Simulation summary

V16Cd8C11 [R-3m], (0001) surface by the study of adsorption in HSE06 (starting from r²SCAN's structures) => HSE06-calculated oxygen adsorption energy ΔE_O 1.87 eV
Rh<sub>2</sub>(TeO<sub>3</sub>)<sub>3</sub> [Pnma], (100) facet by the study of adsorption in HSE06 (starting from r²SCAN's structures) => HSE06-calculated oxygen adsorption energy ΔE_O 2.65 eV, ΔE<sub>ads</sub>(OH) at the HSE06 level 0.61 eV, ΔE<sub>ads</sub>(O) − ΔE<sub>ads</sub>(OH) (HSE06) 2.05 eV
Cd<sub>7</sub>Sb<sub>2</sub>Te<sub>4</sub> [P4<sub>2</sub>/nmc], (1112) facet by the study of adsorption in HSE06 (starting from r²SCAN+rVV10's structures) => HSE06-calculated oxygen adsorption energy ΔE_O 1.33 eV, HSE06-calculated sulfur adsorption energy ΔE_S -0.12 eV, ΔΔE_ads(O − S) from HSE06 hybrid DFT 1.46 eV
Ta<sub>11</sub>Ru<sub>6</sub>Hg<sub>2</sub> [I4/mmm], (001) facet by the study of adsorption in HSE06 (starting from r²SCAN's structures) => HSE06-calculated oxygen adsorption energy ΔE_O 2.52 eV